We ran DFT (PBEsol) on SnCu₂MgTe₄ (I4̄) (uniaxial strain ε = -1% along [001]) and found that its length of lattice vector a is 6.186 Å, its cell length c is 12.20 Å, its D_calc is 5.554 g/cm³, its average nearest-neighbor distance ⟨dNN⟩ is 2.606 Å, its shortest center-to-vertex distance in the Sn coordination polyhedron is 2.809 Å and its maximum first-shell bond length around tin is 2.809 Å.

When IrPbPAs (P3m1) is calculated with DFT (r2SCAN), the length of lattice vector a is 3.731 Å, the cell length c is 8.323 Å, the D_calc is 8.364 g/cm³, the average nearest-neighbor distance ⟨dNN⟩ is 2.418 Å, the shortest center-to-vertex distance in the P coordination polyhedron is 2.244 Å and the maximum first-shell bond length around phosphorus is 2.244 Å.

When InCuSSe (Pmm2) (uniaxial strain ε = -2.25% along [100]) is calculated with DFT (PBEsol), the length of lattice vector a is 3.902 Å, the b-axis lattice constant is 4.006 Å, the cell length c is 5.691 Å, the D_calc is 5.401 g/cm³, the average nearest-neighbor distance ⟨dNN⟩ is 2.365 Å and the shortest center-to-vertex distance in the Se coordination polyhedron is 2.410 Å.

When ordered In₀.₈₇₅Al₀.₁₂₅P₀.₈₇₅As₀.₁₂₅ (Pm) (under biaxial strain of +0.5% in the (001) plane) is calculated with DFT (r2SCAN), the length of lattice vector a is 7.230 Å, the b-axis lattice constant is 4.174 Å, the cell length c is 13.74 Å, the D_calc is 4.566 g/cm³, the average nearest-neighbor distance ⟨dNN⟩ is 2.515 Å and the shortest center-to-vertex distance in the In coordination polyhedron is 2.535 Å.